We ran PBEsol+D3 on magnesium silicide (Mg₂Si) (space group P6̄2m) (remark: doubtful: it includes the strain energy of another functional's geometry) and found that its heat of formation is -0.2 eV atom⁻¹. Experiment gives Mg2Si (cubic, Fm-3m) a formation enthalpy of -63.59 kJ/mol.
When Bi₂MgSr₂ (space group Cmc2₁) is calculated with LDA (remark: doubtful: it includes the strain energy of another functional's geometry), the heat of formation is -0.8 eV atom⁻¹.
When Rb2ZrClI3Br2 (space group Cm) is calculated with r²SCAN, the heat of formation is -1.8 eV atom⁻¹.
When HNaTeZn (space group R3̄m) is calculated with r2SCAN+D4, the heat of formation is -0.5 eV atom⁻¹.
When B₃GaP₃Sb (space group Cm) is calculated with MS-B86bl, the heat of formation is -0.1 eV atom⁻¹.
When ordered Mg₀.₂Hg₀.₈S (space group R3m) is calculated with mBEEF, the heat of formation is -0.4 eV atom⁻¹.
When ordered In₀.₅Al₀.₅S₀.₅Te₀.₅ (space group Pm) is calculated with LDA (remark: doubtful: it includes the strain energy of another functional's geometry), the heat of formation is -0.5 eV atom⁻¹.
When K₂PdS₂ (space group Cmc2₁) is calculated with PBEsol, the heat of formation is -0.9 eV atom⁻¹.